Crystal  Case  Theory  Remark  Decadic logarithm of the rate of uptake on H-terminated Si normalised to that on SiO2 (150 °C)
(2×1)-reconstructed Si(100) with each dimer atom capped by a single H compared with amorphous SiO2 bearing 4.1 OH/nm²  initial uptake of tricarbonyl(trimethylenemethane)ruthenium after the inhibitor (dimethylamino)trimethylsilane (100 Pa; a layer with a one-molecule gap in each cell wherever it stays), precursor at 10 Pa  transition-state theory on HSE06-D3(BJ)//r2SCAN+rVV10 (no better than guessing on published processes)  r2SCAN+rVV10 missed its lab check on sticking probabilities; first steps on ideal surfaces, not a film's selectivity; one patch of a glass that a learned potential made; the reference surface relaxed to a lower form; the slab has a lower form; this approach missed its lab check on selectivity; uptake on H-terminated Si is rough; uptake on SiO2 is rough  3.0